{"compound": "a Si vacancy near the interface of SiO2 on Si(111)", "system": "1.5 Å into the Si from interface 2, at a site bonded to 4 Si", "method": "HSE06", "remark": "one site in one model; one charge is only metastable; the defect moves or rebonds away from this site; this method missed its lab check", "trap energy E_T − E_V for the +2/+1 transition, referenced to the Si valence band [eV]": -0.36, "E_C − E_t (+2/+1, Si) [eV]": 1.49, "+2/+1 trap level above the valence band edge of amorphous SiO2 [eV]": 3.28, "E_CBM(a-SiO2) − ε(+2/+1) [eV]": 4.19}